* silver bismuth fluoride (AgBi2F12) (space group P-1): r²SCAN+rVV10 crystallographic density D_x 5.86 g/cm^3, E_hull (compound itself excluded from the hull) -11 meV per atom, cohesive energy of the solid 3.10 eV/atom
* hafnium tantalum silicide (HfTa3Si2) (space group Fmm2), (001) surface: r2SCAN E_surf 3.0 J m⁻²
* Li2VSiO5 (space group P4/nmm): r²SCAN+U theoretical direct band gap 2.34 eV
* tin vanadium oxide (SnV3O8) (space group P1): DFT (HSE06) HSE06 starting-point band gap for G0W0 2.47 eV